Simulation summary

Y2AuCuSi2 (P-6m2, #187) was studied in PET-MAD-S 1.6 (machine-learned potential), where its bulk modulus B equals 94 GPa.